* tetragonal Pt2NCl (space group #115), (001) in-plane biaxial strain of -0.8%: DFT (PBEsol) strain perpendicular to the (001) plane 0.807 %
* CdSn4S5 (space group I4/mmm), +1.5% biaxial strain in the (001) plane: DFT (PBEsol) strain perpendicular to the (001) plane -0.346 %
* HfTi2N3 (space group I4/mmm), +2.25% biaxial strain in the (001) plane: DFT (PBE) strain perpendicular to the (001) plane -0.927 %
* tetragonal Ti-Ta-W-Mo compound TiTaW2Mo4 (space group #123), (001) in-plane biaxial strain of +1.5%: DFT (PBEsol) strain perpendicular to the (001) plane -1.028 %
* Al5As4Sb (space group I-4m2), +1% biaxial strain in the (001) plane: DFT (PBEsol) strain perpendicular to the (001) plane -1.043 %
* tetragonal calcium manganese iron phosphide CaMnFeP2 (space group #119), (001) in-plane biaxial strain of -1%: DFT (PBEsol) strain perpendicular to the (001) plane 1.043 %
* β-cristobalite SiO2 (space group #122), (001) in-plane biaxial strain of +1%: DFT (PBE) strain perpendicular to the (001) plane -0.349 %
* tetragonal manganese silver nitride Mn3AgN (space group #115), (001) in-plane biaxial strain of -0.5%: DFT (PBE) strain perpendicular to the (001) plane 0.336 %